Computed values

Task: estimate the SG4 result for SrCaB4C4 (I422) (remark: doubtful).
Answer: ε_s 22

Q: What does GGA-PBEsol give for CsRbHfBr6 (I-4) (remark: doubtful)?
A: The ε_s is 9.

Q: What does GGA-PBEsol give for Ga2Al3P4As (Imm2) (+1.2% biaxial strain in the (010) plane)?
A: The ε_s is 12.

Q: What does r²SCAN give for InGaYP3 (P63mc) (remark: doubtful)?
A: The ε_s is 13.

Task: estimate the r²SCAN result for TlMgAlCl6 (P312).
Answer: ε_s 8

Q: What does GGA-PBEsol give for Na2Al2STeSe2 (C2)?
A: The ε_s is 9.

Q: What does r2SCAN+D3(BJ)-ATM give for AgInC4N4 (P-43m)?
A: The ε_s is 3.

Task: estimate the r²SCAN result for Ag2HPS4 (P1).
Answer: ε_s 9